First-principles data

HSE06 predicts that a Ge dangling bond (backed by three Si) near the interface of SiO2 on relaxed Si0.75Ge0.25(001) (0.5 Å into the Si0.75Ge0.25 from interface 2, total charge 0, reaction: Ge• + HCl → Ge-Cl + H) (remark: one path at one site in one model; not checked against measurements) has a reaction energy at infinite separation of reactants and products of 1.38 eV.